Calculated properties

compound  space group  system  theory  remark  result
AgBSe<sub>2</sub>  I-42d, #122  -  MACE-MPA-0 (machine-learned potential)  -  Γ-point frequency of the computational cell's topmost phonon branch 495.8 1/cm
Mg<sub>4</sub>Cd<sub>3</sub>Hg<sub>3</sub>S<sub>2</sub>Se<sub>8</sub>  Pm, #6  -  PET-MAD-S 1.6 (machine-learned potential)  -  Γ-point frequency of the computational cell's topmost phonon branch 326.0 1/cm; excess enthalpy over a mechanical mixture of R3m Mg<sub>2</sub>Cd<sub>3</sub>SSe<sub>4</sub> and R3m Mg<sub>2</sub>Hg<sub>3</sub>SSe<sub>4</sub> 0.722 meV atom⁻¹
Nb<sub>2</sub>CrW<sub>2</sub>  C2/m, #12  -  MACE-MPA-0 (machine-learned potential)  -  Γ-point frequency of the computational cell's topmost phonon branch 245.6 1/cm; excess enthalpy over a mechanical mixture of C2/m Cr<sub>3</sub>W<sub>2</sub> and C2/m Nb<sub>3</sub>W<sub>2</sub> 8.034 meV atom⁻¹
TaNb<sub>2</sub>Mo<sub>7</sub>W  Cm, #8  -  MACE-MPA-0 (machine-learned potential)  -  Γ-point frequency of the computational cell's topmost phonon branch 255.9 1/cm; excess enthalpy over a mechanical mixture of C2/m TaNb<sub>2</sub>W<sub>8</sub> and C2/m TaNb<sub>2</sub>Mo<sub>8</sub> -1.442 meV atom⁻¹
MgZnV<sub>2</sub>O<sub>6</sub>  Amm2, #38  -  CHGNet 0.3.0 (machine-learned potential)  -  Γ-point frequency of the computational cell's topmost phonon branch 877.0 1/cm; excess enthalpy over a mechanical mixture of Cmcm MgVO<sub>3</sub> and Cmcm ZnVO<sub>3</sub> -1.416 meV atom⁻¹
Pb<sub>3</sub>PdO<sub>4</sub>  I4/mmm, #139  -  MACE-MPA-0 (machine-learned potential)  -  Γ-point frequency of the computational cell's topmost phonon branch 513.5 1/cm
Pt6S7O  R32  -  SevenNet-l3i5 (machine-learned potential)  -  Γ-point frequency of the computational cell's topmost phonon branch 433.8 1/cm
Ca<sub>5</sub>Ir<sub>3</sub>S<sub>4</sub>O<sub>8</sub>  Amm2, #38  -  SevenNet-l3i5 (machine-learned potential)  -  Γ-point frequency of the computational cell's topmost phonon branch 504.4 1/cm; excess enthalpy over a mechanical mixture of P-62m Ca<sub>5</sub>Ir<sub>3</sub>O<sub>12</sub> and P-62m Ca<sub>5</sub>Ir<sub>3</sub>S<sub>12</sub> 169.7 meV atom⁻¹
BaSbO<sub>3</sub>  C2/m, #12  -  DFT (LDA)  -  Γ-point frequency of the computational cell's topmost phonon branch 555.0 1/cm
CaH<sub>4</sub>O<sub>2</sub>BrCl  Cm, #8  -  MACE-MPA-0 (machine-learned potential)  -  Γ-point frequency of the computational cell's topmost phonon branch 3491 1/cm
UWO<sub>4</sub>F<sub>4</sub>  -  2D slab  rVV10+SOC  -  Γ-point frequency of the computational cell's topmost phonon branch 987.6 1/cm
Sn3Ge5S2Se4Te2  I4mm  -  PET-OMat-S (machine-learned potential)  -  Γ-point frequency of the computational cell's topmost phonon branch 257.5 1/cm
Sc<sub>8</sub>AsPS<sub>4</sub>  Amm2, #38  -  MACE-MPA-0 (machine-learned potential)  -  Γ-point frequency of the computational cell's topmost phonon branch 380.1 1/cm
Cd<sub>3</sub>Zn<sub>2</sub>HgO<sub>6</sub>  C2/m, #12  -  DFT-PBEsol  -  Γ-point frequency of the computational cell's topmost phonon branch 461.9 1/cm
YF<sub>3</sub>  Pm-3m, #221  -  DFT-PBEsol  -  Γ-point frequency of the computational cell's topmost phonon branch 589.6 1/cm
pyrochlore In<sub>2</sub>Ir<sub>2</sub>O<sub>7</sub>  -  -  DFT-PBEsol  -  Γ-point frequency of the computational cell's topmost phonon branch 750.6 1/cm; VRH Poisson's ratio 0.304; longitudinal sound velocity v<sub>l</sub> (polycrystalline) 5.827 km s⁻¹; polycrystalline transverse sound velocity 3.093 km s⁻¹; θ<sub>D</sub> from the mean sound velocity 457.3 K
BaSr<sub>3</sub>Si<sub>6</sub>  Amm2, #38  -  PET-OMat-S (machine-learned potential)  -  Γ-point frequency of the computational cell's topmost phonon branch 433.1 1/cm
Al<sub>6</sub>P<sub>2</sub>As<sub>3</sub>Sb  Pmm2, #25  -  GFN1-xTB (tight binding)  -  Γ-point frequency of the computational cell's topmost phonon branch 430.5 1/cm
BaSeAsPO<sub>8</sub>  Cm, #8  -  SG4  -  Γ-point frequency of the computational cell's topmost phonon branch 1086 1/cm
Zn<sub>4</sub>Ge<sub>4</sub>TeSe<sub>3</sub>  P3m1, #156  -  MACE-MPA-0 (machine-learned potential)  -  Γ-point frequency of the computational cell's topmost phonon branch 160.8 1/cm
Mn<sub>3</sub>FeSn<sub>2</sub>F<sub>12</sub>  C2, #5  -  MACE-MPA-0 (machine-learned potential)  -  Γ-point frequency of the computational cell's topmost phonon branch 360.4 1/cm
Sc<sub>2</sub>Ag<sub>2</sub>Cr<sub>3</sub>WO<sub>16</sub>  P-4m2, #115  -  PET-MAD-S 1.6 (machine-learned potential)  -  Γ-point frequency of the computational cell's topmost phonon branch 976.0 1/cm; excess enthalpy over a mechanical mixture of I-4m2 ScAgCr<sub>2</sub>O<sub>8</sub> and I-4m2 ScAgW<sub>2</sub>O<sub>8</sub> -14.41 meV atom⁻¹
SrCaIrGaO<sub>6</sub>  Cm, #8  -  MACE-MPA-0 (machine-learned potential)  -  Γ-point frequency of the computational cell's topmost phonon branch 677.5 1/cm; excess enthalpy over a mechanical mixture of C2/m Sr<sub>2</sub>IrGaO<sub>6</sub> and C2/m Ca<sub>2</sub>IrGaO<sub>6</sub> 5.466 meV atom⁻¹
TeSeO<sub>4</sub>  C222<sub>1</sub>, #20  -  MACE-MPA-0 (machine-learned potential)  -  Γ-point frequency of the computational cell's topmost phonon branch 741.6 1/cm
ScAl<sub>3</sub>Ge<sub>2</sub>Se<sub>2</sub>  I4/mmm, #139  -  SevenNet-0 (machine-learned potential)  -  Γ-point frequency of the computational cell's topmost phonon branch 277.6 1/cm
Y4BiTe2S  Imma  -  SevenNet-0 (machine-learned potential)  -  Γ-point frequency of the computational cell's topmost phonon branch 182.1 1/cm
FeRu2B3  R32  -  HISS  doubtful: the result may have an error that comes from the set-up or the analysis  Γ-point frequency of the computational cell's topmost phonon branch 664.6 1/cm
ScAlCl<sub>6</sub>  R3, #146  -  r2SCAN+D3(BJ)  -  Γ-point frequency of the computational cell's topmost phonon branch 400.8 1/cm; excess enthalpy over a mechanical mixture of R-3 ScCl<sub>3</sub> and R-3 AlCl<sub>3</sub> 11.11 meV atom⁻¹
Ba<sub>3</sub>AsPS<sub>8</sub>  P3m1, #156  -  PET-OMAD-S (machine-learned potential)  -  Γ-point frequency of the computational cell's topmost phonon branch 578.8 1/cm
Sn2Ge8SeS5Te4  Amm2  -  PET-MAD-S 1.6 (machine-learned potential)  -  Γ-point frequency of the computational cell's topmost phonon branch 270.6 1/cm
Cu<sub>2</sub>SbPS<sub>6</sub>  Cm, #8  -  MACE-MPA-0 (machine-learned potential)  -  Γ-point frequency of the computational cell's topmost phonon branch 476.9 1/cm
ScAl<sub>3</sub>Se<sub>4</sub>Te<sub>2</sub>  C2, #5  -  MACE-MPA-0 (machine-learned potential)  -  Γ-point frequency of the computational cell's topmost phonon branch 316.3 1/cm